PBE predicts that an AuAg(11-20) slab (R-3m, rhombohedral) (7.3 Å film) has a mean distance to the nearest neighbour of 2.868 Å, a distance between the film's outermost nuclei of 5.835 Å and a shortest distance between two atoms of 2.852 Å. PBEsol gives the (10-10) surface plane of mercury sulfide (HgS) (P6_3mc, hexagonal) (10.8 Å film) a mean distance to the nearest neighbour of 2.441 Å, a distance between the film's outermost nuclei of 10.65 Å and a shortest distance between two atoms of 2.330 Å. PBEsol predicts that the (110) surface plane of aluminum antimonide (AlSb) (Cmcm, orthorhombic) (4.2 Å film) has a mean distance to the nearest neighbour of 2.689 Å, a distance between the film's outermost nuclei of 2.838 Å and a shortest distance between two atoms of 2.689 Å. PBE predicts that the (100) surface of NbMo5 (P2/m) (8.3 Å film) has a mean distance to the nearest neighbour of 2.588 Å, a distance between the film's outermost nuclei of 6.819 Å and a shortest distance between two atoms of 2.445 Å.